Calculated properties

Formula	Space group	Case	Method	Remark	Result
Ag₁₃In₃	Amm2	+1% [100] uniaxial strain	BEEF-vdW	-	density of states within about 0.4 eV of the Fermi level 0.311 states/eV per atom; energy relative to the unstrained cell 0.219 meV/atom; uniaxial stress, positive in tension 0.242 GPa
Ga₄P₃As	I-42m	-	GGA-PBEsol	-	volume 20.7 Å³ per atom
Hg₂ZnSTe₂	I-4m2	-	optPBE-vdW	-	volume 31.5 Å³ per atom
Mn2Ir3Zn	P4/mmm	-	WC	not the ground state	density of states within about 0.2 eV of the Fermi level 0.874 states/eV per atom; spin polarisation near the Fermi level 9.27 %; largest spin moment on one atom 0.775 μB
PbGeSeO₆	P312	+0.75% [0001] uniaxial strain	HSE	-	mean transverse strain -0.121 %
La4GeTeSe2	I4/mmm	-	OFR2	doubtful: it includes the strain energy of another functional's geometry	formation energy -1.80 eV per atom
TaRhAu	I4mm	ε_biax = -2.4% in the (001) plane	GGA-PBEsol	-	reflectance at 589 nm 45.84 %; refractive index at 589 nm 4.658; extinction coefficient at 589 nm 1.546; refractive index at 193 nm 1.667; extinction coefficient at 193 nm 2.384
AsS₂	C2/m	+2% [010] uniaxial strain	GLLB-SC	-	mean electron effective mass 0.60 electron masses
Cs₄CdSc₂Cl₁₂	R-3m	-	r²SCAN	doubtful	mean electron effective mass 2.40 electron masses
Ac₂HfN₂O₂	I4/mmm	-	GGA-PBEsol	doubtful	hole mass (harmonic mean over directions) 0.342 m_e
LaYSn₂Sb₂O₁₂	P31m	ε_biax = +1.5% in the (0001) plane	PET-MAD-S 1.6 (machine-learned potential)	-	energy relative to the unstrained cell 5.378 meV/atom; mean in-plane stress, positive in tension 4.150 GPa
CdHg₃Zn₄S₈	P3m1	-	r²SCAN	-	elastic constant C13 47.14 GPa; elastic constant C33 125.2 GPa; elastic constant C44 18.83 GPa; Poisson's ratio (Hill average) 0.350; longitudinal speed of sound in a polycrystal 4.106 km/s; transverse speed of sound in a polycrystal 1.973 km/s